compound; symmetry; case; theory; remark; Epl of the lowest plasmon mode (best-conducting or average polarization) [eV]
Mg2Pd4SnSi; R-3m; -; r²SCAN, for the best-conducting or the mean polarisation; -; 2.31
ZrSiTe; P4/nmm; -; r²SCAN+rVV10, for the best-conducting or the mean polarisation; above a zero of ε1 at 1.25 eV that is too damped to count; 18.29
Hg3Mg5Sb; P63/mcm; wavelength: 300, thickness: 10; PBEsol, for the best-conducting or the mean polarisation; -; 11.49
Pd3Mg2LiSb3; Imm2; -; r²SCAN, for the best-conducting or the mean polarisation; -; 2.45